According to DFT-r2SCAN, Cu8AgAl4 (space group Pmm2) has a 3d-projected electron count per Cu site in the occupied bands of 9.7, a Cu 3d-band center vs. E_F (occupied states) of -3.62 eV, a 4d-projected electron count per Ag site in the occupied bands of 9.8, an Ag 4d-band center vs. E_F (occupied states) of -5.16 eV, a 3p-projected electron count per Al site in the occupied bands of 2.7 and an Al 3p-band center vs. E_F (occupied states) of -4.22 eV.

At the DFT-r2SCAN level, tetragonal Ba2PdPt3Al4 (space group P-4m2) shows a 3p-projected electron count per Al site in the occupied bands of 2.2 and an Al 3p-band center vs. E_F (occupied states) of -3.21 eV.